| Compound | Symmetry | System | Functional | Net spin on all the In atoms [electrons] | Net spin on all the O atoms [electrons] | Net spin on all the Ru atoms [electrons] |
|---|---|---|---|---|---|---|
| bixbyite In2O3 | Ia-3 | Ru on In's site, charge +2, spin 3/2, on the In site with 6 O at a mean 2.18 Å, about S6 symmetry | HSE06 | 0.06 | 0.74 | 2.20 |